Simulation summary

Crystal  Symmetry  Theory  Result
MoNd₂N₄  Fddd, no. 70  r2SCAN  E(VB) − E(VB−1) 0.00 eV
ZnMg₂P₂  P3m1, no. 156  r2SCAN  me* 0.28 m_e
MgCa₂Ba  P4mm, no. 99  r2SCAN  imaginary dielectric function ε2 (interband only) at 3 eV 3.8; imaginary dielectric function ε2 (interband only) at 5 eV 2.3
InPt₂Sr₂  C2/c, no. 15  r2SCAN  bare Drude plasma energy 2.41 eV; minimum unscreened plasma energy over polarizations 2.01 eV; first (lowest) plasmon energy 10.44 eV; localized surface plasmon resonance quality factor −ε1/ε2 at 633 nm 0.17; opaque-surface solar absorptance α_sol 44 %; fraction of daylight transmitted by a 10-nm-thick film 31 %